Crystal  Space group  Functional  CBM effective mass [m_0]
CuAgLi₄P₂  No. 160  DFT-PBE  0.11
Mg₂GeSnO₆  No. 9  DFT-PBE  0.35